Simulation summary

At the HSE12s level, SrAgAl6 (P4/mmm) shows a calculated band gap of 0.0 eV.
According to r2SCAN meta-GGA, neutral C on the N site (C_N) (site 4 of 5) in Hf5TiCN5 (Pm) (24-atom simulation cell) has a density of states within about 0.4 eV of the Fermi level of 0.283 states/eV per atom.
At the GGA-PBEsol level, the UAg2Tl2Se4(010) surface (C2/m) (4.2 Å thin film) shows a net moment of 0.2 μB per atom.
At the HSE06 hybrid DFT level, substitutional In on the Bi site (In_Bi) (next to 8 Bi and 4 Ca) in CaLaBi6 (P4/mmm) (substitution level 1/24) shows a density of states within about 0.4 eV of the Fermi level of 0.486 states/eV per atom.
According to HSE12s, the SrInAlGe2(11-20) surface (P3m1) (4.4 Å thin film) has an ionization potential of 4.3 eV.
According to GGA-PBEsol, the RhPd2In6(11-20) surface (P-3m1) (6.7 Å thin film) has a work function of 4.4 eV.
At the r2SCAN meta-GGA level, a neutral Ga vacancy (site 3 of 3) in Ga3BAs4 (P1) (32-atom cell) shows a mean outward shift of the defect site's first shell of neighbours of -0.237 Å and a largest shift of a host atom of 0.333 Å.
According to PET-MAD-S 1.6 (machine-learned potential), the Pb2CdS3(100) surface (Immm) (4.0 Å thin film) has a surface energy of 0.2 J/m².
According to r2SCAN+D3(BJ)-ATM+SOC, a neutral Al vacancy in La3AgAl3Ge2 (P31m) (27-atom cell) has a density of states within about 0.4 eV of the Fermi level of 0.446 states/eV per atom.
According to mBEEF, a neutral Ba vacancy (site 1 of 2) in Ba3Ti2MoO9 (P-3m1) (30-atom cell, from the pure elements) (remark: doubtful: it includes the strain energy of another functional's geometry) has a defect formation energy of 4.4 eV.
According to GGA-PBEsol, InGa2As2Sb (P1) (remark: doubtful: it relaxed to a cell whose proportions differ from the given one's by over 8%) has a volume of 26 Å³ per atom.
At the HSE06 hybrid DFT level, a (001) film of Ir2O2F3 (about 11 Å thick (on the ordered crystal's own axes)) shows a work function of 6.4 eV.
According to HSE06 hybrid DFT, Sn2Si5C (I-4) (remark: doubtful) has a hole mass (harmonic mean over directions) of 0.312 m_e.
According to SCAN+rVV10, the IrPt2B2(100) surface (C2/m) (12.1 Å thin film) has a density of states within about 0.2 eV of the Fermi level of 0.400 states/eV per atom.
At the MACE-MPA-0 (machine-learned potential) level, Fe2Rh8Zn2Sn3Pb (I4/mmm) shows a transverse speed of sound in a polycrystal of 1.964 km/s and an elastic Debye temperature of 264.8 K.
According to r2SCAN+D3(BJ), substitutional Ir on the In site (Ir_In) in β-InSe (substitution level 1/16) (remark: doubtful) has a substitution energy of 3.0 eV.